First-principles data

crystal & symmetry & case & method & remark & cell spin magnetic moment [Bohr magnetons] & largest local magnetic moment (spin contribution) [Bohr magnetons] \\
\hline
MgTiTa2O8 & C2 & neutral Ta vacancy (6-fold site), 24-atom cell & r2SCAN+D3(BJ) & - & 5 & 1.087 \\
Cu2 Li2 O6 Te1 & C2/m, no. 12 & Na_Li, substituted fraction x = 1/8 & PBEsol & - & 0.000 & 0.554 \\
La3 O9 Sc1 Y2 & Cm, no. 8 & Zr_Y (site 2 of 2), substituted fraction x = 1/4 & r2SCAN & - & 1 & 0.054 \\
vacancy-ordered double perovskite Rb2PtCl6 & - & Sr_Rb, substituted fraction x = 1/8 & HSE06 & doubtful & 0.250 & 0.037 \\
Co1 I2 O6 & P21, no. 4 & S_O (site 1 of 6), substituted fraction x = 1/24 & r2SCAN & - & 12 & 2.637 \\
SrHOI & P63mc & Te substituting for I, 1 in 8 & r2SCAN & - & 1 & 0.579 \\
Al1 Cl6 Cs2 Li1 & Fm-3m, no. 225 & Si_Al, substituted fraction x = 1/4 & PBEsol & - & 1 & 0.289 \\
MgZrF6 & Fm-3m & Bi substituting for Zr, 1 in 4 & AM05 & - & 1 & 0.254 \\